1. Tl2CN2 (thallium cyanamide) in P-1, no. 2, N_C⁰ defect (site 2 of 2), relative to the pure elements, supercell of 30 atoms: GGA-PBEsol formation energy E_f 1.69 eV
2. As2CdSr2 in Cmc21, no. 36, v_As⁰ defect (8-fold site), relative to the pure elements, supercell of 30 atoms: PBEsol+D3(BJ) (remark: doubtful: it includes the strain energy of another functional's geometry) formation energy E_f 3.62 eV
3. BiN2STi4 in P-6m2, no. 187, Ti_Bi⁰ defect, relative to the pure elements, supercell of 32 atoms: AM05 (remark: doubtful: it includes the strain energy of another functional's geometry) formation energy E_f 0.34 eV
4. AlMoPd6 in P4/mmm, no. 123, v_Mo⁰ defect, relative to the pure elements, supercell of 32 atoms: GGA-PBEsol formation energy E_f 0.34 eV
5. Al12Ga3Zn in P4/mmm, no. 123, v_Ga⁰ defect (site 2 of 2), relative to the pure elements, supercell of 32 atoms: GGA-PBEsol (remark: doubtful) formation energy E_f 0.55 eV
6. Sr2IrAuIn4 in Amm2, neutral Au vacancy, 32-atom cell, from the pure elements: vdW-DF-cx (remark: doubtful: it includes the strain energy of another functional's geometry) formation energy E_f 1.53 eV
7. ordered Hf0.5Zr0.5V2 in F-43m, no. 216, Va_Hf⁰ defect, relative to the pure elements, supercell of 24 atoms: r²SCAN formation energy E_f 2.85 eV
8. ordered AlAs0.5Sb0.5 in Pmc21, no. 26, v_As⁰ defect, relative to the pure elements, supercell of 64 atoms: GGA-PBEsol formation energy E_f 3.53 eV
9. Ba3O9Sc2Zr in P-3m1, no. 164, v_O⁰ defect (next to 2 Sc), relative to the pure elements, supercell of 30 atoms: GGA-PBEsol formation energy E_f -0.20 eV
10. CdZn5Te6 in R3, neutral Te vacancy (site 1 of 4), 24-atom cell, from the pure elements: r²SCAN-L (remark: doubtful: it includes the strain energy of another functional's geometry) formation energy E_f 2.70 eV
11. AsGaInN in Pmm2, no. 25, v_N⁰ defect, relative to the pure elements, supercell of 32 atoms: DFT-LDA (remark: doubtful: it includes the strain energy of another functional's geometry) formation energy E_f 0.51 eV
12. Ir3Ni5 in Cmmm, no. 65, v_Ni⁰ defect (site 2 of 3), Ni-rich case, periodic cell with 32 atoms: HSE (remark: doubtful: it includes the strain energy of another functional's geometry) formation energy E_f 1.60 eV
13. Al4Cu in I4/mmm, no. 139, O_i⁰ defect, Al-rich case, periodic cell with 25 atoms: r²SCAN formation energy E_f -3.58 eV
14. Mn3Ti2W in P4/mmm, no. 123, W_Mn⁰ defect (8-fold site), relative to the pure elements, supercell of 24 atoms: GGA-PBEsol formation energy E_f 1.29 eV
15. CaGa3Ir in I4mm, no. 107, v_Ga⁰ defect (5-fold site), relative to the pure elements, supercell of 25 atoms: r²SCAN (remark: doubtful: it includes the strain energy of another functional's geometry) formation energy E_f 1.57 eV
16. Ge2IrNiSi2 in R-3m, no. 166, v_Ir⁰ defect, relative to the pure elements, supercell of 24 atoms: DFT-LDA (remark: doubtful: it includes the strain energy of another functional's geometry) formation energy E_f 1.73 eV
17. Cd5S6SeZn2 in R3m, no. 160, v_S⁰ defect (site 3 of 6), relative to the pure elements, supercell of 42 atoms: optB88-vdW (remark: doubtful: it includes the strain energy of another functional's geometry) formation energy E_f 2.50 eV
18. La4Rh3 in I-43d, no. 220, v_La⁰ defect, La-rich case, periodic cell with 28 atoms: PET-OMAD-S (machine-learned potential) formation energy E_f 2.39 eV
19. Mo14TaZr in Cmmm, no. 65, He_i⁰ defect, relative to the pure elements, supercell of 32 atoms: PET-OMAD-S (machine-learned potential) formation energy E_f 4.71 eV
20. Cu8PdSc3 in P3m1, no. 156, v_Sc⁰ defect (next to 12 Cu, 1 Pd and 3 Sc), relative to the pure elements, supercell of 36 atoms: optPBE-vdW (remark: doubtful: it includes the strain energy of another functional's geometry) formation energy E_f 2.00 eV
21. RbK3Au2P2 in Pm, neutral Rb vacancy, 32-atom cell, from the pure elements: r²SCAN+D3(BJ) formation energy E_f 1.51 eV
22. Y2Ni4AlSi3 in P-4m2, neutral Al-on-Si antisite (4-fold site), 30-atom cell, from the pure elements: r²SCAN formation energy E_f 0.55 eV
23. Ge2Si3Sn in I-4m2, no. 119, v_Sn⁰ defect, relative to the pure elements, supercell of 30 atoms: TM (remark: doubtful: it includes the strain energy of another functional's geometry) formation energy E_f 1.42 eV
24. Hf2AlSi2 in Immm, neutral Al vacancy, 30-atom cell, from the pure elements: TM (remark: doubtful: it includes the strain energy of another functional's geometry) formation energy E_f 0.89 eV
25. AgCu9 in Cmmm, no. 65, v_Ag⁰ defect, Cu-rich case, periodic cell with 50 atoms: MACE-MPA-0 (machine-learned potential) formation energy E_f 1.23 eV
26. AlPSe3 in C2/m, neutral Se vacancy (next to 2 Al and 1 P), 30-atom cell, from the pure elements: r²SCAN+D3(BJ) (remark: doubtful) formation energy E_f 2.03 eV
27. Fe6P4Zr in P-6m2, no. 187, v_Fe⁰ defect (4-fold site), relative to the pure elements, supercell of 33 atoms: GGA-PBEsol formation energy E_f 1.50 eV
28. Ge7S3Se4 in Cm, no. 8, Se_S⁰ defect (site 1 of 3), relative to the pure elements, supercell of 42 atoms: GGA-PBEsol formation energy E_f 0.08 eV
29. Mg2ZrO4 in C2/m, neutral O vacancy (next to 2 Mg and 2 Zr), 42-atom cell, from the pure elements: WC (remark: doubtful: it includes the strain energy of another functional's geometry) formation energy E_f 6.47 eV
30. ordered In0.4Al0.6P in Cm, no. 8, In_P⁰ defect (site 5 of 5), relative to the pure elements, supercell of 30 atoms: GGA-PBEsol (remark: doubtful) formation energy E_f 3.88 eV
31. MnS2 (manganese disulphide) in Pm, no. 6, S_i⁰ defect, Mn-rich case, periodic cell with 24 atoms: r²SCAN+rVV10 (remark: doubtful) formation energy E_f 2.95 eV
32. TiPt4S10 in P-3m1, neutral Pt vacancy (site 1 of 2), 45-atom cell, from the pure elements: HSE06+D3(BJ) (remark: doubtful: it includes the strain energy of another functional's geometry) formation energy E_f 6.61 eV